Simulation summary

crystal & theory & thermodynamically stable charge state with the Fermi level at mid-gap [e] & highest stable charge state [e] & q_min (stable charge states) [e] \\
\hline
Ta on W's site in free-standing monolayer WSe2 (2H) under 2% biaxial compression & hybrid DFT (HSE06) & -1 & 0.00 & -1 \\